Simulation summary

Within TASK on r2SCAN geometries, the 3C polytype of SiC (F-43m) with manganese substituting for 3.12% of the carbon at a dopant density of 1.5×10²¹ cm⁻³ (neutral dopants repeated periodically, r2SCAN lattice constants of the undoped host, site symmetry m (C_s), SOC neglected) (remark: not checked against measurements; another form is close in energy, and other methods may prefer it) is found to have a band centre of the majority-spin Mn d states in the conduction band above the VBM of 3.90 eV, a bottom edge of the Mn d level (majority spin) in the CB relative to the VBM of 3.07 eV, a top of the spin-majority Mn d-derived band in the CB, measured from the VBM of 4.69 eV, a majority-spin CB Mn d level occupation of 0.0 % and a Mn contribution to the Mn d level in the conduction band, majority-spin channel of 33 %.